First-principles data

Within r2SCAN meta-GGA, a freestanding sheet of alpha-platinum dioxide (P-3m1, No. 164) (1L nanosheet) is found to have an electron affinity χ of 5.3 eV. Within PBE+D3(BJ), a freestanding sheet of Sc₂SeTe₂ (R3m, No. 160) (thickness of 2 layers) (remark: doubtful) is found to have an electron affinity χ of 4.7 eV.